| compound | symmetry | system | method | calculated smallest direct gap [eV] | experiment |
|---|---|---|---|---|---|
| MoWO6 | Pm | - | r2SCAN+rVV10 | 2.619 | - |
| HfZrO4 | I41/a | - | vdW-DF-cx | 4.337 | - |
| BiVLi2O6 | R3 | biaxially strained by -1% in the (0001) plane | PBEsol | 1.185 | - |
| Al2Se3 | P-3m1 | uniaxial strain ∥ [1-100]: +1.6% | HSE06@PBE | 1.812 | unstrained Al2Se3 (wurtzite, P63mc): band gap 3.1 eV (298 K) |